Computed values

| Formula | System | Method | Remark | Result |
|---|---|---|---|---|
| monoclinic (P21/c) Hf0.5Zr0.5O2 with Ge on 6.25% of the cation sites | clamped to the polar phase's (001) plane at -3% biaxial strain, in its own lowest orientation, one quasi-random Hf15Zr15Ge2O64 cell | r²SCAN+rVV10 | - | effective coordination number of Ge 5.7; average length of bonds to Ge 1.912 Å; effective coordination number of Hf 6.5; average length of bonds to Hf 2.102 Å; effective coordination number of Zr 6.4; average length of bonds to Zr 2.109 Å |
| monoclinic ZrO₂ (P21/c) alloyed with Ge at 6.25% of the metal sites | epitaxially strained to the (111) plane of the polar phase at 0% biaxial strain, in its own lowest-energy orientation, single Zr₃₀Ge₂O₆₄ SQS | r²SCAN+rVV10 | the monoclinic phase is strongly distorted | effective coordination number of Ge 5.2; average length of bonds to Ge 1.904 Å; effective coordination number of Zr 6.1; average length of bonds to Zr 2.125 Å; effective coordination number of O 3.0; average length of bonds to O 2.107 Å |